DFT results

Compound & Symmetry & Case & Method & Result \\
\hline
MnPt8 & I4/mmm, tetragonal & (110) surface plane, terminated by 3 Pt over MnPt2 & r²SCAN & surface energy 1.98 J/m2 \\
CrPS4 & C2/m & (001) surface, ending in 2 S over S, from the bulk band edges & r2SCAN+rVV10 & ionization potential 6.17 eV \\